[HSE06] Sn3HfO8 (P-4m2), -1% uniaxial strain along [001]: calculated energy band gap = 4.02 eV
[HSE06] Be3Hg2ZnS6 (P3m1): calculated energy band gap = 1.33 eV
[HSE06] MgNb2O5 (Cmcm): calculated energy band gap = 1.09 eV
[optB86b-vdW] Al2MnY (Cmcm): calculated energy band gap = 0.00 eV